Calculated properties

TASK predicts that Re substituting for Mo (site 2 of 4) in a sheet of TiMo4S8Se2 (1 in 8) (remark: doubtful) has a net spin moment of the cell of 0.333 μB and a largest spin moment on one atom of 0.112 μB. r2SCAN meta-GGA predicts that a neutral antimony vacancy (site 2 of 2) in hexagonal BaSb in P-62m (supercell of 36 atoms, under barium-rich conditions) (remark: doubtful) has a formation energy of -0.7 eV. HSE06 hybrid DFT gives the (11-20) surface of hexagonal Ni3Ru5 in P-6m2 (5.3-Å-thick slab) a work function of 4.3 eV. MACE-MPA-0 (machine-learned potential) predicts that trigonal C7Mo3Nb2W2 in P3m1 has an elastic constant C44 of 114.4 GPa and a Poisson's ratio (Hill average) of 0.329.